First-principles data

1. gallium(III) arsenide, Zr_Ga center, charge 0, spin 1/2, about D2 symmetry, nucleus: As with 4 Ga at 2.44 to 2.45 Å, 6.22 Å from the atom with the most spin, mean of 4 alike: HSE06 CQ(⁷⁵As) -6.01 MHz, η_EFG 0.11, N↑ − N↓ in the atom's Voronoi cell 0.003 electrons, net p-electron spin within the atom's projector augmented-wave sphere 0.001 electrons